Simulation summary

crystal, symmetry, case, theory, remark, result
monoclinic hafnia, -, oxygen-site fluorine next to hafnium-site yttrium (F_{O}–Y_{Hf}), DFT-r2SCAN, -, "Eb ((F_{O}–Y_{Hf}) (q = 0) from F_{O} (q = +1) + Y_{Hf} (q = -1), positive means attraction) 0.50 eV"
HfZrO4, Pc, "Y on Zr's site next to Y on Zr's site, an ordered alloy", DFT-HSE06, -, "Eb ((Y_{Zr}–Y_{Zr}) (q = 0) from Y_{Zr} (q = 0) + Y_{Zr} (q = 0), positive means attraction) 0.74 eV; Eb ((Y_{Zr}–Y_{Zr}) (q = -2) from Y_{Zr} (q = -1) + Y_{Zr} (q = -1), positive means attraction) -0.17 eV"
alpha-quartz silicon dioxide, -, oxygen-site fluorine next to silicon-site magnesium (F_{O}–Mg_{Si}), DFT-r2SCAN, the host may rearrange around F_O–Mg_Si(+2); the host may rearrange around Mg_Si(+1); a lower state of Mg_Si(+1) may be missing, "Eb ((F_{O}–Mg_{Si}) (q = +2) from F_{O} (q = +1) + Mg_{Si} (q = +1), positive means attraction) 1.32 eV"
zinc(II) oxide, -, zinc-site copper next to zinc-site indium (Cu_{Zn}–In_{Zn}), PBE0, -, "Eb ((Cu_{Zn}–In_{Zn}) (q = +1) from Cu_{Zn} (q = 0) + In_{Zn} (q = +1), positive means attraction) 0.09 eV"
gallium(III) nitride, -, gallium-site germanium next to nitrogen-site sulfur (Ge_{Ga}–S_{N}), DFT-HSE06, -, "Eb ((Ge_{Ga}–S_{N}) (q = +2) from Ge_{Ga} (q = +1) + S_{N} (q = +1), positive means attraction) -0.75 eV"
α-quartz germania, -, oxygen-site fluorine next to germanium-site hafnium (F_{O}–Hf_{Ge}), DFT-HSE06, -, "Eb (Fermi level at the host's own trapped hole's level, positive means attraction) 0.32 eV; Eb (Fermi level in the middle of the gap, positive means attraction) 0.49 eV; Eb (neutral defects, positive means attraction) 0.37 eV"
4H-silicon carbide, -, silicon-site scandium next to hydrogen in an interstitial position (Sc_{Si}–Hᵢ), DFT-HSE06, -, "Eb ((Sc_{Si}–Hᵢ) (q = 0) from Sc_{Si} (q = -1) + Hᵢ (q = +1), positive means attraction) 1.83 eV; Eb ((Sc_{Si}–Hᵢ) (q = -2) from Sc_{Si} (q = -1) + Hᵢ (q = -1), positive means attraction) 0.15 eV"
cadmium telluride, -, cadmium-site silver next to the tellurium vacancy (Ag_{Cd}–V_{Te}), DFT-r2SCAN, -, "Eb ((Ag_{Cd}–V_{Te}) (q = +1) from Ag_{Cd} (q = -1) + V_{Te} (q = +2), positive means attraction) 0.79 eV; Eb ((Ag_{Cd}–V_{Te}) (q = -1) from Ag_{Cd} (q = -1) + V_{Te} (q = 0), positive means attraction) 0.39 eV"